First-principles data

A substitutional Pt impurity at the Si site (PtSi) in α-quartz silica (charge 0, spin 1, about C2 symmetry, nucleus: O with 2 Si at 1.61 to 1.62 Å, 4.22 Å from the atom with the most spin, mean of 2 alike) was studied in r²SCAN on HSE06 geometries, where its quadrupole coupling eQVzz/h of ¹⁷O equals -4.58 MHz and its net spin on the atom (in its Voronoi cell) equals 0.019 electrons.
a rutile cell of 16 TiO2 formula units with 2 Ti replaced with Al and 1 O atom removed (lowest arrangement found, (101) film strained 50% of the way to the lattice of IrO2, space group Cm, the ideal rutile cell's axes, single domain at 0 K and fixed strain) was studied in LDA (remark: the same calculation in r2SCAN+rVV10 missed its lab check; the rutile cell can't hold a distortion that may lower it; functionals give different space groups; for one orientation of the dopants; the cell is polar, so this may be a frozen ferroelectric's response; undoped rutile TiO2 comes out much too soft), where its permittivity between fields of ±1 MV/cm (normal to the film) equals 171, its polarization induced by 1 MV/cm (normal to the film, in the stiffer sense) equals 14.85 μC/cm² and its energy density stored at 1 MV/cm (normal to the film, in the stiffer sense) equals 6.01 J/cm³.
Y substituting for Ru at the unstable stacking fault for 1/3[1-100] slip on (0001) in Ru (ruthenium) (space group P6_3/mmc, no. 194) was studied in RPBE on r²SCAN geometries (remark: not checked against measurements; the reference site may not be converged), where its segregation energy (on the site nearest the fault plane, negative if bound) equals -1.038 eV.
Within PBEsol, tetragonal (P42/nmc) Hf0.5Zr0.5O2 with Al on 3.12% of the cation sites, Ga on 3.12% of the cation sites and compensating vacancies on 1.56% of the O sites (stress-free, one quasi-random Hf15Zr15AlGaO63 cell) (remark: the same calculation in r2SCAN+rVV10 missed its lab check; the tetragonal cell has distorted in this method) is found to have an energy relative to the polar Pca21 phase of 10.3 meV per formula unit.
Within ωB97M-V//ωB97X-D3(BJ), gas-phase GeH2FCl fragmenting into GeHFCl and atomic hydrogen (remark: not checked against measurements) is found to have a bond dissociation energy at 0 K of 3.43 eV.
The etch step (*Si)3SiF + H2O(g) + H2O(g) → (*Si)3Si(OH) + HF(g) + H2O(g) (H2O replacing F, with a second H2O as the proton's relay) on Si(111), with one F on each top Si atom (1.15 nm² cell) was studied in r²SCAN+rVV10, where its zero-point correction to the activation barrier (from the adsorbed state) equals -0.06 eV, its zero-point correction to the transition-state energy (relative to the separated reactants) equals 0.15 eV, its zero-point correction to the co-adsorption energy of both molecules before reaction equals 0.21 eV and its zero-point correction to the reaction energy (from the separated reactants to the separated products) equals -0.02 eV.
Within transition-state theory with Eckart tunneling on ωB97M-V//ωB97X-D3(BJ), the gas-phase oxidative addition WCp2 + CH3OH → WH(CH3O)Cp2 (remark: this method missed its lab check on rates; needs a change of spin, so may be far slower; may be far slower at low pressure; strong spin-orbit coupling is left out) is found to have a log10 of the rate constant in cm³ molecule⁻¹ s⁻¹ (100 °C, singlet path, high-pressure limit) of -19.2, a log10 of the rate constant in cm³ molecule⁻¹ s⁻¹ (200 °C, singlet path, high-pressure limit) of -18.4, a log10 of the rate constant in cm³ molecule⁻¹ s⁻¹ (300 °C, singlet path, high-pressure limit) of -17.9 and a log10 of the rate constant in cm³ molecule⁻¹ s⁻¹ (400 °C, singlet path, high-pressure limit) of -17.4.
Within B2GP-PLYP-D3(BJ)//ωB97X-D3(BJ), the gas-phase dissociative ionization e⁻ + BMe2(AsH3) → BMe2 + AsH3⁺ + 2 e⁻ (remark: not checked against measurements; the neutral has a lower form) is found to have a thermochemical threshold energy at 0 K of 10.12 eV.
Within r²SCAN on r²SCAN+rVV10 geometries, the reaction Hf-O + H2O → Hf-OH + H-O of one molecule with one Hf-O bond in a-HfO2 (one typical site with d(Hf–O) = 2.21 Å, CN(attacked Hf) = 6 O, CN(leaving O) = 4 Hf, ∠Hf–O–Hf = 92°, 97° and 121° to this bond) (remark: not checked against measurements; a learned potential made the glass; other bonds change too; the search is unsure in glasses with a metal) is found to have an energy of the molecule beside the bond before it reacts (relative to the free gas and the empty glass) of 1.18 eV.
Within RPBE//rev-vdW-DF2, the reaction CH3I* → CH3* + I* on Al-terminated Al3Ti(110) is found to have an activation barrier from the adsorbed reactant of 0.69 eV and an energy of the transition state relative to the gas-phase reactant of 0.68 eV.
Within rev-vdW-DF2, Ru(C2H5)F4(ads) → Ru(C2H4)F4(ads) + H(ads) on Al-terminated RuAl(100) (remark: this method puts whole depositions too far uphill) is found to have a reaction energy (each species adsorbed separately) of 0.00 eV.
Ti,C-codoped wurtzite Al0.67Sc0.33N with 2.08% of the cation sites occupied by Ti and 2.08% of the anion sites by C (0 GPa, Al31Sc16TiCN47 quasirandom supercell, single configuration) was studied in LDA (remark: not checked against measurements), where its lattice constant a equals 3.258 Å and its lattice constant c equals 4.897 Å.
the aqueous equilibrium [Fe(H2O)6]³⁺ + C2H3O3⁻ ⇌ [Fe(C2H3O3)(H2O)4]²⁺ + 2 H2O (ligand, in any protonation state: glycolate) was studied in ωB97M-V/SMD//B3LYP-D4 with no outer waters (remark: this method missed its lab check; the method's mean absolute error on like measurements is 8.1 log units), where its log10 of the binding constant at 25 °C equals 14.1 and its standard Gibbs energy of reaction at 25 °C equals -80.7 kJ/mol.
(Mg, W) co-doped monoclinic ZrO2 (P21/c) with 3.12% Mg and 3.12% W on the cation sites (0 GPa, Zr30MgWO64 quasirandom supercell, single configuration) was studied in LDA, where its mean static permittivity (at fixed strain) equals 19.9, its lowest principal static permittivity (at fixed strain) equals 16.3, its middle principal static permittivity (at fixed strain) equals 20.8 and its highest principal static permittivity (at fixed strain) equals 22.8.
Within ωB97M-V//ωB97X-D3(BJ), the gas-phase dissociative electron attachment e⁻ + HCOOMe → CH3OCO⁻ + H (parent molecule: methyl formate) (remark: not checked against measurements) is found to have a thermochemical threshold energy at 0 K of 2.85 eV.
Within r2SCAN, an O atom (bonded to 3 In and 1 Ga; 2.01 Å from the defect) at interstitial H (charge -1; as a hydroxyl; nearest metals Zn at 2.3 Å, Zn at 2.5 Å, In at 2.5 Å, In at 2.8 Å and Ga at 3.0 Å) in amorphous InGaZnO_x (In/Ga/Zn molar ratio 3/1/1) (remark: not checked against measurements; a learned potential made the glass; metals trap two of the electrons, and in HSE06 such forms are almost never as stable as charge +1; includes a lasting rearrangement of the glass; without the cell's charged background, about 0.2 eV higher per unit of positive charge; with the core hole its sign may differ) is found to have an initial-state O 1s binding-energy shift (relative to its element's mean in the defect-free film) of 0.05 eV and an initial-state O 1s binding-energy shift (relative to the same atom without the defect) of -0.05 eV.